Calculated properties

Al3GaO6 (R3) by DFT (LDA) (remark: doubtful: it includes the strain energy of another functional's geometry) -> formation energy -3.07 eV/atom
LiCaF3 (Cmcm) by PET-MAD-S 1.6 (machine-learned potential) -> volume 12.6 Å³/atom
HfVNb2N4 (P2/m), +0.8% biaxial strain in the (100) plane by DFT (LDA) -> density of states within about 0.2 eV of the Fermi level 0.547 states/eV per atom, energy relative to the unstrained cell 1.739 meV/atom, mean in-plane stress, positive in tension 3.681 GPa
InGaAl2P4 (P3m1), +3% biaxial strain in the (0001) plane, other dimensions held by GFN1-xTB (tight binding) -> lowest optical phonon at the zone centre (negative if imaginary) 51.08 cm⁻¹